HfAuCu₄ (space group F4̄3m, no. 216), P = 2 GPa | r2SCAN meta-GGA | V/N 13.5 Å³ per atom
SnGe₂SeTe₂ (space group P3m1, no. 156) | rVV10 | V/N 29.4 Å³ per atom
MgAgAs-type ErPtSb | DFT (PBEsol) | V/N 23.1 Å³ per atom
Be2CdZn2Te5 (space group R3m) | SevenNet-l3i5 (machine-learned potential) | V/N 28.2 Å³ per atom